Calculated properties

At the DFT-r2SCAN level, iridium at an interstitial site in V<sub>2</sub>AlC (P6<sub>3</sub>/mmc) shows a μ(Ir) of 0 μ_B, a relaxation volume ΔV<sub>rel</sub> of 17.8 Å3, a shortest iridium-aluminum distance of 2.25 Å and a shortest iridium-vanadium distance of 2.48 Å.